[r2SCAN molecular dynamics] initially bare monoclinic ZrO2(-111), then modified (O replaced by 2 Cl: 0.8 per nm²), recoil ejection of Cl from the surface, kick along the outward normal to the Cl atom, which has 2 Cl-Zr bonds to the surface and lies 0.16 Å below the highest atom, 1.33 nm² cell at 0 K, one trajectory after a recoil of 6.208 eV: rise of the Cl (at 85.04 fs) = 3.53 Å
[PW6B95-D3(BJ)//ωB97X-D3(BJ)] reactant complex of the gas-phase abstraction Ir(Me-amd)(CO)2 + NH2 → Ir(CH3NC(CH2)NCH3)(CO)2 + NH3, doublet; Me-amd: N,N'-dimethylacetamidinate (remark: not checked against measurements): enthalpy at 298 K relative to the separated reactants = -17.0 kJ/mol
[r2SCAN+rVV10] Si(110) with adsorbed H covering the rest of the surface, band of the Ge-H stretch of GeH bonded to Ge and two Si (one mode per cell) at the reacting site after the step BH3(g) → BH2* + H* (at two bonded surface atoms (bare Ge and bare Ge)), 1.3 nm² surface cell (remark: not checked against measurements; the product may have lower forms): infrared intensity (per cell, field normal to the surface) = 10 km/mol
[HSE06] C_O-H complex near the a-HfO2/a-InGaZnO4 interface, 0.9 Å from interface 1 on the amorphous InGaZnO4 side (remark: one site in one model; one charge is only metastable; includes a wider rearrangement of the stack; an unsure charge correction; this method missed its lab check): transition level above valence band of amorphous InGaZnO4 (+3/+2) = 5.10 eV
[HSE06 on r2SCAN geometries] amorphous Ga-Zn oxide (Ga:Zn = 2:1), O atom (bonded to 3 Ga; 3.03 Å from the defect) at an O vacancy with one H 3.5 Å away (charge -1; as H on metal; the missing O was bonded to 2 Ga and 1 Zn; the metals nearest to the vacant site are Ga at 1.3 Å, Ga at 1.8 Å, Zn at 2.1 Å, Ga at 3.2 Å and Ga at 3.5 Å) (remark: such values missed their lab check; a learned potential made the glass; metals trap two of the electrons): quadrupole coupling C_Q of ¹⁷O = 4.59 MHz
[DD-r2SCAN] ordered Hf0.5Zr0.5O2 [Pc], Ti(Hf)-N(O) associate, atomically ordered alloy, global-minimum geometry for each charge state q (remark: not checked against measurements): relaxation volume (charge +1, Fermi level at the valence band top) = -1.2 Å³, relaxation volume (charge +1, Fermi level at the conduction band bottom) = 0.9 Å³, slope of the formation energy with tensile biaxial strain in the (001) plane (charge +1, Fermi level at the valence band top) = 68 meV/%, slope of the formation energy with tensile strain under uniaxial stress along [100] (charge +1, Fermi level at the valence band top) = 52 meV/%
[RPBE//rev-vdW-DF2] loss of one Cl atom from adsorbed RhCl3 to the Rh(111) surface, leaving RhCl2* and Cl*, at a CO precoverage of 9.9 per nm², supercell area of 1.01 nm² (remark: the clean surface's value is doubtful; the top lies below the separated reactants or products): energy of the transition state less that on the clean surface, both relative to the gas = 4.00 eV
[r2SCAN+rVV10] a free-standing (101) film of 6 cation layers cut from tetragonal (P42/nmc) HfO2, indexed on a 3.6 × 3.6 × 5.2 Å cell, bare, doped with 1 La for Hf and 1 interstitial H per 45 Å² cell, dopants in the outermost cation layer (remark: not checked against measurements; the doped film is only metastable): mean change on doping in the bond vectors of cation layer 1 (counted from the face near the dopants) = 0.36 Å, mean change on doping in the bond vectors of cation layer 2 (counted from the face near the dopants) = 0.12 Å, mean change on doping in the bond vectors of cation layer 3 (counted from the face near the dopants) = 0.05 Å, mean change on doping in the bond vectors of cation layer 4 (counted from the face near the dopants) = 0.02 Å, mean change on doping in the bond vectors of cation layer 5 (counted from the face near the dopants) = 0.01 Å, mean change on doping in the bond vectors of cation layer 6 (counted from the face near the dopants) = 0.01 Å
[harmonic transition-state theory on r2SCAN+rVV10//rev-vdW-DF2] reaction SiHCl3* → SiCl3* + H* on Si-terminated PtSi(011) (axes b < a < c) precovered with 3.8 PF3 per nm², supercell area of 1.58 nm² (remark: the same calculation in rev-vdW-DF2 missed its lab check on clean surfaces' barriers; the layer has a lower arrangement that the search missed; may be too fast, as any rise to the separated fragments isn't counted): log10 of the forward rate constant in s⁻¹ (200 °C) = 8.7, log10 of the forward rate constant in s⁻¹ (300 °C) = 9.3, log10 of the forward rate constant in s⁻¹ (400 °C) = 9.7, log10 of the reaction probability per collision from the gas (300 °C, if the layer doesn't block it) = -3.1
[r²SCAN] amorphous indium gallium oxide with an atomic In:Ga ratio of 3:1, O atom (bonded to 2 In and 1 Ga; 3.99 Å from the defect) at an O vacancy (charge +2; the missing O was bonded to 3 In and 1 Ga; nearest metals In at 2.2 Å, Ga at 2.2 Å, In at 2.3 Å, In at 2.5 Å and In at 3.3 Å) (remark: not checked against measurements; a learned potential made the glass; the structure isn't a minimum in HSE06; without the cell's charged background, about 0.2 eV higher per unit of positive charge; with the core hole its sign may differ): initial-state O 1s binding-energy shift (relative to its element's mean in the defect-free film) = 0.26 eV, initial-state O 1s binding-energy shift (relative to the same atom without the defect) = 0.18 eV
[detailed balance with unit sticking on optB88-vdW//rev-vdW-DF2] Al(Me-amd)(CH3)2 adsorbed on Al/Cu-terminated θ-CuAl2(101), Me-amd: N,N'-dimethylacetamidinate (remark: the same calculation in rev-vdW-DF2 missed its lab check on binding energies): log10 of the desorption rate constant in s⁻¹ (200 °C) = 4.7, log10 of the desorption rate constant in s⁻¹ (300 °C) = 7.2, log10 of the desorption rate constant in s⁻¹ (400 °C) = 9.0
[HSE06 ΔSCF] SiO2-covered Si(001), Si atom (bonded to 3 O at 1.63 to 1.65 Å and 1 B at 2.02 Å; bonded to the added B; 0.3 Å into the Si from the interface) at a Si dangling bond (backed by three Si, a model of the Pb1 centre) with B in place of the Si (charge -1; spin moment 1 μB; 1.0 Å into the Si from the interface) in a stack (remark: atoms' shifts narrowly missed their lab check; one small model of the interface; the mean of any spin-split line; the frozen core made Si's shifts 12% too large in test molecules): core-level Si 2p binding-energy shift (relative to the mean line inside the Si without the defect) = 1.34 eV
[PBE0-D3(BJ)//ωB97X-D3(BJ)] gas-phase dissociative ionization e⁻ + W(CO)4(PMe3) → W(CO)3(PMe3)⁺ + CO + 2 e⁻ (remark: not checked against measurements): thermochemical threshold energy at 0 K = 9.21 eV
[DD-r2SCAN] 4H-silicon carbide [P63mc], O(i)-V(Si) associate, at the h site of Si, total magnetic moment 1 μ_B for q = +1 and 0 μ_B for q = 0 (remark: the same atoms are lower as another defect; the spin is unsure; may be a broken-symmetry spin state): transition level above valence band (+1/0) = 0.69 eV, transition level below conduction band (+1/0) = 2.81 eV
[ωB97M-V/C-PCM//B3LYP-D4] the aqueous cleavage of the Ge-O bond of Ge(OH)3-OH by F⁻, 3 further explicit waters, etchant at 1 mol/L, associative path (remark: this method missed its lab check; the change with temperature is unreliable): log10 of the Eyring rate per bond in s⁻¹ (80 °C, 1 mol/L of etchant) = 3.2
[r²SCAN] amorphous gallium zinc oxide with an atomic Ga:Zn ratio of 1:2, 12 non-hydroxyl O atoms (those within 4 Å of the defect) at interstitial H (charge +1; as a hydroxyl; nearest metals Zn at 2.4 Å, Ga at 2.4 Å, Zn at 2.5 Å, Zn at 2.7 Å and Ga at 2.9 Å) (remark: not checked against measurements; a learned potential made the glass; without the cell's charged background, about 0.2 eV higher per unit of positive charge): mean initial-state O 1s binding-energy shift (relative to the same atoms without the defect) = 0.07 eV
[LAK on r2SCAN geometries] amorphous In-Ga oxide (In:Ga = 1:5), O atom (bonded to 1 In and 3 Ga; 3.75 Å from the defect) at an O vacancy holding one H (charge +1; as H on metal; the missing O was bonded to 1 In and 2 Ga; nearest metals Ga at 2.0 Å, In at 2.1 Å, Ga at 3.0 Å, Ga at 3.1 Å and Ga at 3.6 Å) (remark: such values missed their lab check; a learned potential made the glass): quadrupole coupling C_Q of ¹⁷O = -2.23 MHz
[rev-vdW-DF2] bare Mo(110) surface, band of the antisymmetric C-H stretch of CH3 bonded to three Mo (the higher in wavenumber of 2 such; one mode per cell) at the reacting site after the step NMe2* → NMe* + CH3* (earlier: NMe2 is adsorbed alone), 1.1 nm² surface cell (remark: such values missed their lab check in r2SCAN+rVV10; the product may have lower forms): harmonic wavenumber = 2760 cm-1
[PBEsol] bare Ir(111) surface, band of the antisymmetric C-H stretch of CH3 bonded to N (2 modes per cell) at the reacting site after the step SiMe3* → SiMe2* + Me* (earlier: SiMe3(NMe2) dissociates at its bond to NMe2), 1.0 nm² surface cell (remark: not checked against measurements; the product may have lower forms): infrared intensity (per cell, field normal to the surface) = 0.1 km/mol
[r²SCAN] tungsten disilicide [I4/mmm], S(i) diffusion, highest-energy transition state of (001) in-plane migration, S with 2 Si and 3 W neighbors: shortest S-Si distance = 2.03 Å, shortest S-W distance = 2.13 Å, distance of S from the nearest ideal Si site = 1.47 Å, length of S's hop = 1.27 Å
[HSE06] monoclinic hafnium oxide [P21/c], Ag(Hf) center, charge +2, spin 1/2, about C1 symmetry, nucleus: O with 3 Hf at 2.06 to 2.11 Å, 2.61 Å from the atom with the most spin: isotropic ¹⁷O hyperfine coupling a = -13.3 MHz, axial ¹⁷O hyperfine coupling b (A∥ = a + 2b) = -16.0 MHz, quadrupole coupling eQVzz/h of ¹⁷O = -0.81 MHz, field-gradient asymmetry η = 0.80, net spin on the atom (in its Voronoi cell) = 0.093 electrons, net s spin on the atom (in its PAW sphere) = 0.002 electrons
[PBEsol] polar orthorhombic (Pca21) Hf0.75Zr0.25O2 with Ca on 3.12% of the cation sites and compensating vacancies on 1.56% of the O sites, stress-free, one quasi-random Hf23Zr8CaO63 cell, single domain, axis 1 the long one and 3 along the polarization as counted from fluorite (remark: not checked against measurements): elastic constant C44 = 84 GPa, elastic constant C55 = 82 GPa, elastic constant C66 = 118 GPa
[HSE06 on r2SCAN+rVV10 geometries] monoclinic (P21/c) Hf0.5Zr0.5O2 with Ba on 6.25% of the cation sites and compensating vacancies on 3.12% of the O sites, clamped to the polar phase's (111) plane at -2% biaxial strain, in its own lowest orientation, one quasi-random Hf15Zr15Ba2O62 cell (remark: not checked against measurements): highest filled level relative to the polar Pca21 film's (aligned at the anions) = 0.02 eV, lowest empty level relative to the polar Pca21 film's (aligned at the anions) = -0.07 eV
[PBEsol ΔSCF on r2SCAN geometries] hexagonal lanthanum oxide, Si(La)-Al(La) associate, charge -1, atom: Si with 3 O at 1.72 to 1.79 Å, part of the defect (remark: such values missed their lab check; the frozen core may make Si's shifts 10 to 20% too large): core-level Si 2p binding-energy shift (relative to Si on La's site at charge +1) = -1.37 eV
[G0W0@ωB97X-D3(BJ)//ωB97X-D3(BJ)] gaseous GeMe3(CH2Ph), name: (benzyl)trimethylgermane (remark: not checked against measurements): binding energy of occupied level 17 (counted from the highest, with levels of like energy grouped) = 21.5 eV, binding energy of occupied level 18 (counted from the highest, with levels of like energy grouped) = 21.9 eV, binding energy of occupied level 19 (counted from the highest, with levels of like energy grouped) = 22.8 eV, binding energy of occupied level 20 (counted from the highest, with levels of like energy grouped) = 23.3 eV, binding energy of occupied level 21 (counted from the highest, with levels of like energy grouped) = 24.0 eV, binding energy of occupied level 22 (counted from the highest, with levels of like energy grouped) = 26.3 eV
[TASK on r2SCAN geometries] InGaZnO4 (R3m) with B on 6.25% of the In sites (7.7×10²⁰ cm⁻³), crystal with Ga and Zn in separate layers, periodic array of neutral dopants, at the undoped r2SCAN lattice, site symmetry 3m, no spin-orbit coupling (remark: not checked against measurements; another form is close in energy, and other methods may prefer it): calculated gap between the doped cell's filled and empty bands (at the sampled k-points) = 2.642 eV
[PBEsol on r2SCAN geometries] structurally rearranged model of a-Si3N4 with F and NH species, one impact of a neutral 35 eV Ar atom, incident along the surface normal, aim point 0.1 Å from the topmost Si, trajectory 0.69 Å from F (0.6 Å above the top) and 0.10 Å from Si (0.8 Å below the top), T = 0 K, at peak force on the projectile (remark: not checked against measurements; one trajectory, not a mean; a learned potential made the glass): potential energy (relative to the slab at rest and the projectile far away) = 10.08 eV
[PBE0-D3(BJ)//ωB97X-D3(BJ)] gas-phase dissociative electron attachment e⁻ + GeH3(hmds) → GeH2(hmds)⁻ + H, hmds: bis(trimethylsilyl)amido (remark: not checked against measurements): thermochemical threshold energy at 0 K = 1.47 eV
[PBEsol + Kubo-Greenwood] molybdenum disilicide [I4/mmm], Mo randomly substituted for Si, 3.2 per 100 lattice sites, i.e. 5% of the Si sublattice, ferromagnetic initialization, static lattice, directionally averaged (remark: the true value may be far higher, owing to localization; the host has few or slow carriers, so it may be off severalfold; relaxed without spin): residual resistivity of one spin channel alone (spin parallel to the starting moments) = 770 μΩ cm, residual resistivity of one spin channel alone (spin antiparallel to the starting moments) = 770 μΩ cm
[r²SCAN] tantalum trialuminide [I4/mmm], D0_22, (001)[010] shear superposed on 4 GPa hydrostatic pressure, other stresses relaxed, stress and strain counted from the hydrostatically loaded cell (remark: past the first instability in r2SCAN): shortest Ta-Al distance (among the unstrained crystal's neighbours, at the highest stress) = 2.63 Å, longest Ta-Al distance (among the unstrained crystal's neighbours, at the highest stress) = 3.53 Å, shortest Al-Al distance (among the unstrained crystal's neighbours, at the highest stress) = 2.61 Å, longest Al-Al distance (among the unstrained crystal's neighbours, at the highest stress) = 3.38 Å
[PBEsol] diffusion of the pair of substitutional S and a vacancy on Ru sites along the coincidence interface of RuAl(110) with Ti(0001), 10:18 surface unit cells, twist angle 5.3°, in-plane strain in Ti of -2.2% and -4.2% (remark: the same calculation in r2SCAN missed its lab check; an idealized interface; metastable, as the host can rebuild around the defect; a path might leave an antisite behind; the defect's lowest form includes an antisite, and might come apart): migration barrier in the easiest direction minus the bulk's = 1.19 eV, migration barrier in the easiest direction minus the bulk's, plus the segregation energy = 0.11 eV
[r2SCAN+rVV10] a single P adatom on W(100) (remark: this method missed its lab check on barriers; the slab's magnetism may be an artefact): hopping diffusion barrier in the easiest direction = 1.912 eV, hopping diffusion barrier in the second easiest direction = 1.923 eV